A free-standing (100) slab, 0.49 nm thick, of dinickel silicide (Pnma, orthorhombic) (12 atomic layers, symmetric Ni termination, as-cut d12 = 0.63 Å to the subsurface Ni layer) was studied in RPBE on rescaled r²SCAN geometries (remark: not checked against measurements), where its excess energy with respect to bulk at 0 K equals 0.443 eV atom⁻¹ and its excess energy per unit nominal surface area at 0 K equals 1.58 J/m². Within r²SCAN on r²SCAN+rVV10 geometries, a Cl atom (in Cl3Ta; bonded to Ta, and to 2 Mo of the surface) of reacted TaCl5 (split into Cl3Ta (on Mo) and 2 × Cl (on Mo)) on Mo(110) (clean surface) (adsorbed at a surface density of 0.89 × 10¹⁴ per cm²) (remark: other products may be lower) is found to have a Bader effective charge of chlorine in the ground state of -0.64 e, a Q_Bader of Cl (final state, incl. core-hole charge) of -0.11 e and a number of electrons gained by the adsorbate on core-hole formation from Bader analysis, which overestimates the charge transfer of 0.67.